formula; symmetry; theory; result
Ca3Ga2Sn4; C2/m; r2SCAN meta-GGA; "V_zz(Ga) 4.48 ×10²¹ V/m²; Ga quadrupolar asymmetry parameter η_Q 0.74; magnitude of C_Q(Ga) 18.5 MHz; highest ν_NQR(Ga) 10.1 MHz"
CuSiO3·H2O; R-3; r²SCAN+U; mean Cu spin magnetic moment including the spin polarization it induces 1 μ_B
Zr3Zn3O; Fd-3m; r2SCAN meta-GGA; "V_zz(Zr) -2.65 ×10²¹ V/m²; Zr quadrupolar asymmetry parameter η_Q 0.50; magnitude of C_Q(Zr) 11.3 MHz; highest ν_NQR(Zr) 3.23 MHz; V_zz(O) -0.64 ×10²¹ V/m²; O quadrupolar asymmetry parameter η_Q 0.00"
YPd5Si; P4/mmm; r2SCAN meta-GGA; "closest Pd–Si contact distance 2.45 Å; closest Y–Pd contact distance 2.84 Å"